Crystal & Symmetry & Method & Formation energy [eV per atom] \\
\hline
tetragonal In9MgCa2 & No. 123 & r²SCAN & -0.30 \\
cubic PbAuGd & No. 216 & r²SCAN & -0.79 \\
triclinic C4H14Br4N2Pb & No. 2 & r²SCAN+rVV10 & -0.44 \\
orthorhombic Zn10YCa & No. 47 & r²SCAN & -0.31 \\
LaZr4Se8 & R-3m & r²SCAN+rVV10 & -1.72 \\
Zr3Ag2Zn4 & P-3m1 & r²SCAN & -0.18 \\
Sc2NiRh & Fm-3m & r²SCAN & -0.75 \\
triclinic C12H11NO2S2 & No. 2 & r²SCAN+rVV10 & -0.10 \\
tetragonal Nb2Se8Br & No. 97 & r²SCAN+rVV10 & -0.66 \\
monoclinic RhY2SrO6 & No. 14 & r²SCAN & -2.73 \\
orthorhombic Zn2NiCo & No. 65 & r²SCAN & -0.09 \\
tetragonal Zn7NiSr2 & No. 115 & r²SCAN & -0.19 \\